{"compound": "Ag4Al3InSe8", "space_group": "C2, no. 5", "method": "PET-OMat-S (machine-learned potential)", "atomic volume [Å³ per atom]": 26}